DFT results

Crystal & Symmetry & System & Method & Remark & Direction-averaged hole mass mh (harmonic mean) [m₀] \\
\hline
SiO2 & I-4m2, #119 & -1.5% isotropic strain within the (100) plane & DFT (PBEsol) & doubtful & 1.931 \\
Ce3ZrO8 (cerium zirconium oxide) & C2/m, #12 & +1.5% isotropic strain within the (100) plane & DFT (PBEsol) & doubtful & 1.788 \\